Relaxed structures from a DFT study of the reaction B-N + H2S → B-SH + H-N of one molecule with one B-N bond in amorphous sp²-bonded BN

They can include metastable forms, forms that only their symmetry keeps from distorting, and reference structures, such as a clean host or a free molecule. Many lattices were held, and may come from another functional. Learned potentials proposed many of the starting structures, and made any amorphous part.

A cell of the film after the reaction (66 B, 2 H, 66 N and 1 S atoms), relaxed in r2SCAN+rVV10:
135
Lattice="10.9552 0.1116 -0.0539 0.1115 10.958 -0.0725 -0.0525 -0.0723 10.4392" pbc="T T T"
N 7.746 8.016 -0.069
B 2.307 9.908 -0.039
B 9.777 10.405 0.035
B 3.882 1.927 0.147
N 10.044 0.888 0.282
N 8.083 5.589 0.315
B 4.644 6.692 0.298
N 3.165 6.825 0.347
B 5.797 0.175 0.379
B 8.655 7.005 0.387
N 6.721 3.473 0.529
B 6.746 4.981 0.547
B 0.477 0.656 0.609
N 10.111 7.153 0.635
N 5.463 5.648 0.964
B 10.881 8.266 1.149
N 10.22 9.6 1.215
N 7.817 1.331 1.282
N 2.717 10.052 1.339
B 9.269 1.345 1.383
N 3.32 1.643 1.472
B 7.44 2.753 1.541
B 2.362 6.895 1.513
N 1.302 7.996 1.619
B 2.422 0.557 1.691
N 6.037 10.925 1.785
N 1.024 0.927 1.897
B 7.349 0.176 2.026
B 1.93 9.23 2.205
B 5.336 5.667 2.427
B 3.235 2.504 2.63
N 2.834 6.171 2.64
B 9.731 9.828 2.563
N 9.768 1.613 2.711
N 8.307 10.213 2.705
N 7.967 3.253 2.803
N 2.336 3.665 2.806
B 3.211 4.804 2.818
B 0.238 1.496 2.919
B 5.466 10.275 2.925
N 4.617 4.617 3.142
N 6.047 6.769 3.07
B 7.605 9.076 3.236
B 7.45 6.669 3.433
N 6.204 9.155 3.445
N 8.303 7.82 3.529
B 5.377 7.995 3.469
B 8.699 2.2 3.56
N 1.909 9.557 3.646
N 4.167 2.296 3.735
N 10.395 9.149 3.729
N 4.247 10.693 3.678
B 1.329 3.517 3.842
B 7.378 4.109 3.814
B 2.991 7.064 3.794
N 3.962 8.172 3.784
B 5.021 3.458 3.888
B 9.737 7.88 3.885
B 3.396 9.534 3.873
N 0.773 2.181 4.073
N 7.88 5.418 4.124
H 9.802 5.868 4.123
N 10.447 6.659 4.24
B 4.563 1.047 4.278
B 0.773 9.168 4.434
N 6.309 3.385 4.535
B 0.822 6.036 4.474
N 0.838 4.587 4.694
N 2.034 6.843 4.76
N 8.185 1.8 4.904
B 6.72 2.077 4.966
H 5.192 5.633 5.141
N 5.674 1.093 5.277
B 0.165 1.893 5.316
B 7.64 5.947 5.484
N 10.346 0.826 5.674
B 8.925 1.029 5.932
S 5.904 6.519 5.864
N 0.94 8.731 5.86
B 0.343 4.216 5.996
B 1.784 7.554 5.996
N 0.328 2.848 6.345
N 8.519 6.195 6.543
B 5.271 1.117 6.673
B 9.963 6.356 6.84
B 10.902 0.339 6.913
B 10.842 8.869 6.861
N 10.774 5.147 7.022
N 2.019 6.832 7.231
N 8.386 0.636 7.298
N 4.376 2.123 7.276
N 10.513 7.537 7.395
N 10.411 10.088 7.392
N 5.954 0.248 7.642
B 4.459 3.604 7.569
B 3.117 5.867 7.641
B 0.657 2.426 7.654
N 5.722 4.305 7.748
N 0.792 1.018 7.804
N 3.173 4.349 7.827
B 5.622 5.824 7.774
B 7.885 5.846 7.828
B 7.126 1.091 7.942
N 4.321 6.515 7.961
B 0.86 6.976 8.049
N 4.719 9.127 7.991
B 9.179 10.558 8.025
B 6.979 3.702 8.228
B 3.638 1.48 8.335
N 3.035 0.125 8.365
B 0.01 4.528 8.401
N 8.134 4.513 8.428
N 6.802 6.576 8.405
B 3.469 9.686 8.445
B 5.745 10.129 8.396
B 4.668 7.809 8.585
N 6.957 2.308 8.695
N 0.917 3.431 8.687
B 2.372 3.491 8.731
B 1.64 0.395 8.775
N 3.112 2.382 9.41
N 2.612 8.866 9.359
N 8.879 9.967 9.367
N 10.219 5.212 9.484
N 1.04 6.803 9.461
B 6.596 7.308 9.61
B 8.832 4.909 9.662
B 2.299 7.489 9.822
N 6.394 10.101 9.771
N 5.218 7.572 9.911
B 7.658 9.325 9.894
B 6.232 2.343 9.951
N 1.38 10.898 9.982
B 10.821 6.355 10.094
N 5.178 1.373 10.292
